Computed values

Q: What does r2SCAN+rVV10 give for a (211) slab of tetragonal In2SnTe [#122]?
A: The surface energy is 0.51 J/m².

Q: What does r2SCAN+rVV10 give for a (101) slab of tetragonal YZnAsO [#129]?
A: The surface energy is 1.14 J/m².

Task: estimate the r²SCAN result for a (13-1) slab of monoclinic NaCaMgAlSi4O12 [#5].
Answer: surface energy 1.36 J/m²

Task: estimate the r2SCAN+rVV10 result for the (102) surface of Ag2BeSnSe4 [I-42m] (remark: perhaps lowered by a distortion).
Answer: surface energy 0.49 J/m²

Q: What does r²SCAN give for a (100) slab of orthorhombic ScMn2BC [#63]?
A: The surface energy is 2.63 J/m².

Task: estimate the r²SCAN result for a (111) slab of thortveitite-type scandium pyrosilicate.
Answer: surface energy 1.25 J/m²

Task: estimate the r2SCAN+rVV10 result for a (010) slab of triclinic Bi4O7 [#2].
Answer: surface energy 0.77 J/m²

Q: What does r²SCAN give for the (021) surface of Mg2V2O7 [C2/m] (remark: perhaps lowered by a distortion)?
A: The surface energy is 0.68 J/m².

Q: What does r2SCAN+U give for the (211) surface of MnF4 [I41/a]?
A: The surface energy is 0.32 J/m².

Q: What does r2SCAN+rVV10 give for a (100) slab of tetragonal ordered Ba0.5Ca0.5Te2 [#125]?
A: The surface energy is 0.54 J/m².

Task: estimate the r2SCAN+rVV10 result for the (110) surface of SiAs4Se8 [F-43m] (remark: perhaps lowered by a distortion).
Answer: surface energy 0.27 J/m²

Q: What does r²SCAN give for a (001) slab of tetragonal silver tetrathioarsenate (Ag3AsS4) [#121] (remark: may be polar)?
A: The surface energy is 0.57 J/m².

Task: estimate the r²SCAN result for a (100) slab of tetragonal Hf3GeO8 [#121].
Answer: surface energy 1.68 J/m²

Task: estimate the r²SCAN result for a (11-20) slab of rhombohedral LiMgH3 [#161].
Answer: surface energy 0.68 J/m²

Q: What does r²SCAN give for the (110) surface of CaFe4B4 [P42/n]?
A: The surface energy is 2.08 J/m².

Q: What does r2SCAN+rVV10 give for a (010) slab of alacranite (As8S9)?
A: The surface energy is 0.21 J/m².